Within AM05, a neutral Hg monovacancy (V_{Hg}) in CsCl-type HgLi (simulation box of 32 atoms) is found to have a N(E) within ~0.4 eV of EF of 0.285 states/eV per atom. Within DFT-PBE, Cu2ZnCa3O6 in P2/m is found to have a N(E) within ~0.4 eV of EF of 0.146 states/eV per atom. Within DFT (LDA), Sb substituting for Pb in Li6PtPb2 in P-62m (1 in 6) is found to have a N(E) within ~0.4 eV of EF of 0.254 states/eV per atom. GaSc6Te2 in P-62m was studied in optB88-vdW, where its N(E) within ~0.4 eV of EF equals 1.102 states/eV per atom. Within DFT-PBE, Hf2CuSb3 in P-4m2 is found to have a N(E) within ~0.4 eV of EF of 0.531 states/eV per atom. Within DFT-PBEsol, Zn3Pt3Ge2 in Pm is found to have a N(E) within ~0.4 eV of EF of 0.324 states/eV per atom. Sn on the Sb site (Sn_{Sb}) in GaGe2SbTe5 in P3m1 (1 of 4 replaced) was studied in r²SCAN+rVV10, where its N(E) within ~0.4 eV of EF equals 0.323 states/eV per atom. Zn on the Al site (Zn_{Al}) (next to 9 Al and 3 Co) in Al10CoMo in R-3 (dopant: Zn, 2.5%) was studied in DFT (r2SCAN), where its N(E) within ~0.4 eV of EF equals 0.420 states/eV per atom. Within DFT (r2SCAN), a neutral Ta-on-Al antisite defect (Ta_{Al}) (next to 8 Al and 4 Ta) in Al5AgTa2 in P4/mmm (simulation box of 32 atoms) is found to have a N(E) within ~0.4 eV of EF of 0.469 states/eV per atom. Within DFT (r2SCAN), BaReO3 in Pm-3m (remark: doubtful) is found to have a N(E) within ~0.4 eV of EF of 0.557 states/eV per atom. GaB3Sb4 in Pmm2 was studied in DFT-PBE, where its N(E) within ~0.4 eV of EF equals 0.044 states/eV per atom. Within DFT-PBEsol, Ge on the Al site (Ge_{Al}) in CuAl in P-6m2 (1 of 18 replaced) is found to have a N(E) within ~0.4 eV of EF of 0.253 states/eV per atom. Sn2Si3C4Ge in Cm was studied in DFT (r2SCAN), where its N(E) within ~0.4 eV of EF equals 0.089 states/eV per atom. Within revPBE, CuAgZr2Si4 in P-4m2 (remark: doubtful) is found to have a N(E) within ~0.4 eV of EF of 0.362 states/eV per atom. Ag on the Pt site (Ag_{Pt}) in Ni6PtFe in P4/mmm (1 of 4 replaced) was studied in DFT-PBE, where its N(E) within ~0.4 eV of EF equals 1.136 states/eV per atom, its degree of spin polarisation around EF equals -54.99 %, its total spin moment per cell equals 27.69 μ_B and its maximum local spin moment equals 2.894 μ_B. Mo on the vanadium site (Mo_{V}) in V2Ti3Si3 in P6_3/mcm (1 of 8 replaced) was studied in DFT-PBE, where its N(E) within ~0.4 eV of EF equals 0.665 states/eV per atom. Within DFT-PBEsol, Pb substituting for Bi in NiAs-type PtBi in P63/mmc (1 in 16) is found to have a N(E) within ~0.4 eV of EF of 0.461 states/eV per atom. Mg on the Ag site (Mg_{Ag}) (site 3 of 8) in Sn3Ag12Sb in Pmm2 (dopant: Mg, 4.17%) was studied in DFT (LDA), where its N(E) within ~0.4 eV of EF equals 0.245 states/eV per atom. A neutral Si monovacancy (V_{Si}) (site 8 of 9) in Si3C in P3m1 (simulation box of 36 atoms) was studied in WC, where its N(E) within ~0.4 eV of EF equals 0.169 states/eV per atom. Within WC, Sc2LaS3 in Immm is found to have a N(E) within ~0.4 eV of EF of 0.558 states/eV per atom. A neutral Nb monovacancy (V_{Nb}) in Ru2NbTi in Fm-3m (simulation box of 32 atoms) was studied in DFT-PBE, where its N(E) within ~0.4 eV of EF equals 0.550 states/eV per atom. A neutral N monovacancy (V_{N}) (site 4 of 4) in MoWN2 in P3m1 (biaxial ε∥ = -2% on (0001), 32 atoms/cell) was studied in PW91, where its N(E) within ~0.4 eV of EF equals 0.380 states/eV per atom. Within DFT-PBEsol, Al on the Pb site (Al_{Pb}) (6-fold site) in shandite-type Pb2Rh3Se2 (1 of 8 replaced) is found to have a N(E) within ~0.4 eV of EF of 0.458 states/eV per atom. Au2LiNaGe2 in Imm2 was studied in DFT-PBE, where its N(E) within ~0.4 eV of EF equals 0.265 states/eV per atom. Within DFT (LDA), a neutral Si-on-Mo antisite defect (Si_{Mo}) in MoGeSi in I4mm (simulation box of 27 atoms) is found to have a N(E) within ~0.4 eV of EF of 0.291 states/eV per atom. Within DFT (LDA), Al2Ta7TiC6 in P3m1 is found to have a N(E) within ~0.4 eV of EF of 0.255 states/eV per atom. SnCdTe3 in R3m was studied in DFT-PBE, where its N(E) within ~0.4 eV of EF equals 0.599 states/eV per atom. Within DFT-PBEsol, SnGe3 in P63mc is found to have a N(E) within ~0.4 eV of EF of 0.098 states/eV per atom. Ga4YLi in P-6m2 was studied in AM05, where its N(E) within ~0.4 eV of EF equals 0.127 states/eV per atom. AlGaNP in R3m was studied in DFT-PBE, where its N(E) within ~0.4 eV of EF equals 0.169 states/eV per atom. Within DFT (r2SCAN), N substituting for C (site 1 of 7) in Si8C7Ge in Pm (14.3% N) is found to have a N(E) within ~0.4 eV of EF of 0.157 states/eV per atom. F substituting for O (site 3 of 4) in a sheet of CuGaO2 (25% F) was studied in DFT-PBEsol, where its N(E) within ~0.4 eV of EF equals 0.283 states/eV per atom.